First-principles data

Compound	Space group	Case	Theory	Result	experiment
CrO(SeO4)	P-1	-	HSE06	computed minimum direct band gap 1.07 eV	-
Ca5N2S2	C2/m	-	r²SCAN	elastic stiffness constant C46 7.6 GPa	-
tetragonal SFMO	I4/m	-	r2SCAN+U	EFG V_zz (Sr) -5.38 ×10²¹ V/m²; (V_xx − V_yy)/V_zz at the Sr site 0.00; Sr NQCC (absolute value) 39.7 MHz; frequency of the uppermost Sr NQR line 6.61 MHz; EFG V_zz (Fe) 3.64 ×10²¹ V/m²; (V_xx − V_yy)/V_zz at the Fe site 0.00	-
VPd5Au6	Cmmm	-	r²SCAN	net magnetic moment μ 0.00 μB/atom	-
Sc2InAl2	P4/mbm	-	r²SCAN	d_NN(Al–Al) 2.55 Å; first-neighbor distance r(Sc–Al) 2.80 Å; first-neighbor distance r(In–Al) 3.04 Å	-
CsLaPo2	R-3m	-	r2SCAN+rVV10	average Bader charge of Cs 0.74 e; average Bader charge of La 1.70 e; average Bader charge of Po -1.22 e	-
BaWO4	P21/c	-	r2SCAN shifted to the HSE06 gap	direct-transition absorption onset at α = 1 × 10⁴ cm⁻¹ 5.28 eV; computed excess of the optical onset over the energy gap 0.12 eV; direct-transition absorption onset at α = 10 × 10⁴ cm⁻¹ 5.51 eV; optical absorption coefficient for vertical transitions at a wavelength of 589 nm 0.00 per μm; ideal PCE at 0.5 μm absorber thickness (direct transitions only) 0.0 %	-
PdGa4Al	I4/mcm	-	r²SCAN	Pd 4d PDOS per atom integrated over occupied states 9.2; normalized first moment of the occupied Pd 4d projected density of states about E_F -4.59 eV; Ga 4s PDOS per atom integrated over occupied states 1.1; normalized first moment of the occupied Ga 4s projected density of states about E_F -6.09 eV; Ga 4p PDOS per atom integrated over occupied states 2.0; normalized first moment of the occupied Ga 4p projected density of states about E_F -4.00 eV	-
CoPd2	C2/m	-	r²SCAN	d_NN(Co–Co) 2.42 Å; first-neighbor distance r(Co–Pd) 2.54 Å	-
CaGa2	Imma	-	r²SCAN	cell volume per atom 20.9 Å^3/atom	-
Sr2Pd3Ga	P6_3/mmc	-	r²SCAN	Pd 4d PDOS per atom integrated over occupied states 9.5; normalized first moment of the occupied Pd 4d projected density of states about E_F -3.03 eV; Ga 4s PDOS per atom integrated over occupied states 1.5; normalized first moment of the occupied Ga 4s projected density of states about E_F -6.36 eV; Ga 4p PDOS per atom integrated over occupied states 2.4; normalized first moment of the occupied Ga 4p projected density of states about E_F -2.75 eV	-
IrBrCl2	Cm	-	r2SCAN+rVV10	density-of-states mass m_d* for holes 4.3 m_e; N_v at 300 K 2.3e+20 cm⁻³; energy separation between the two highest valence bands 0.05 eV	-
Ca2Au3Zn6	P-62m	-	r²SCAN	cell volume per atom 19.2 Å^3/atom	-
C14H18O3	P2_1	-	r2SCAN+rVV10	heat of formation -0.22 eV per atom	-
C13H8Br3CuN2O	Pc	-	r2SCAN+rVV10	rate of change of the band gap with pressure -25.9 meV/GPa; computed change in band gap per unit volumetric strain 0.39 eV; computed volume deformation potential of the minimum direct band gap 0.39 eV; bulk modulus 15.1 GPa	-
Ba2Pd2Sn	C2/c	-	r²SCAN	⟨ε_2^inter⟩ (800–2500 nm) 28	-
TiNi6Sn	P4/mmm	119Sn Mössbauer spectrum	r²SCAN	Sn isomer shift relative to CaSnO3 or SnO2 1.39 mm/s; quadrupolar splitting for Sn -0.15 mm/s; EFG V_zz (Sn) 1.81 ×10²¹ V/m²; (V_xx − V_yy)/V_zz at the Sn site 0.00	-
Sc5Ru4Ga	P4/mmm	-	r²SCAN	volume-normalized absorption cross section of a small nanosphere in water (400–700 nm) 13 μm²/μm³; volume-normalized absorption cross section of a small nanosphere in water (700–1350 nm) 9.5 μm²/μm³	-
TiPd2Pt3	Cmmm	-	r²SCAN	DOS(E_F) 0.65 per eV per atom	-
YPd6Ge	P4/mmm	-	r²SCAN	cell volume per atom 16.0 Å^3/atom	-
Y3RuGa3Si2	P-62m	-	r²SCAN	EFG V_zz (Y) 2.46 ×10²¹ V/m²; (V_xx − V_yy)/V_zz at the Y site 0.24; EFG V_zz (Ru) 2.67 ×10²¹ V/m²; (V_xx − V_yy)/V_zz at the Ru site 0.00; Ru NQCC (absolute value) 29.7 MHz; frequency of the uppermost Ru NQR line 8.92 MHz	-
Ca3Ni2Cu2As4	P-3m1	-	r²SCAN	average Bader charge of Ca 1.42 e; average Bader charge of Ni 0.06 e; average Bader charge of Cu -0.18 e; average Bader charge of As -1.01 e	-
rhodium	P6_3/mmc	-	r²SCAN	bulk modulus B_0 283 GPa	Rh (Fm-3m): bulk modulus 270.4 GPa (298 K, isothermal)
Sc3Ru3Ge2As	P-62m	-	r²SCAN	bulk modulus B_0 162 GPa	-
GdBiO4	P2_1/c	-	r2SCAN shifted to the HSE06 gap	static refractive index n(0) 2.26; ε_inf 5.12; refractive index at 589 nm 2.44; long-wavelength birefringence 0.088; birefringence (λ = 589 nm) 0.119; direct-transition absorption onset at α = 1 × 10⁴ cm⁻¹ 2.39 eV	-
SrBe2Si2O7	Pmn2_1	-	r²SCAN	EFG V_zz (Sr) -2.69 ×10²¹ V/m²; (V_xx − V_yy)/V_zz at the Sr site 0.48; Sr NQCC (absolute value) 19.9 MHz; frequency of the uppermost Sr NQR line 3.25 MHz; EFG V_zz (Be) -0.22 ×10²¹ V/m²; (V_xx − V_yy)/V_zz at the Be site 0.35	-
Nb5Mo	Cmmm	-	r²SCAN	Nb 4d PDOS per atom integrated over occupied states 4.2; normalized first moment of the occupied Nb 4d projected density of states about E_F -1.74 eV; Mo 4d PDOS per atom integrated over occupied states 5.3; normalized first moment of the occupied Mo 4d projected density of states about E_F -1.88 eV	-
LaIrPtGa5	Imm2	193Ir Mössbauer spectrum	r²SCAN	Ir isomer shift δ (vs. Ir metal) 0.43 mm/s	-
ScAg3Zn2	P6_3/mmc	-	r²SCAN	bulk modulus B_0 94 GPa	-
U2O2Cl4F	Cmmm	-	r2SCAN+U	U 6d PDOS per atom integrated over occupied states 1.5; mean energy of the filled uranium 6d states measured from the valence band edge -4.53 eV; U 5f PDOS per atom integrated over occupied states 2.6; mean energy of the filled uranium 5f states measured from the valence band edge -2.00 eV; O 2p PDOS per atom integrated over occupied states 4.4; mean energy of the filled oxygen 2p states measured from the valence band edge -4.22 eV	-
sodium monouranate	Cmmm	-	r²SCAN	heat of formation -2.76 eV per atom	Na2UO4 (α, Pbam): formation enthalpy -1897.7 kJ/mol (298 K, recommended average of five determinations, solution calorimetry)
L12 Mn3Sb	Pm-3m	-	r²SCAN	interband contribution to ε_2 at 3 eV 13; interband contribution to ε_2 at 5 eV 10	-